Calculated properties

Q: What does AM05 give for monoclinic HfZr3Mo4Si4 (hafnium zirconium molybdenum silicide) (Pm) (remark: doubtful: it includes the strain energy of another functional's geometry)?
A: The formation energy referenced to the Pnma phases of HfMoSi and ZrMoSi is 0.430 meV/atom.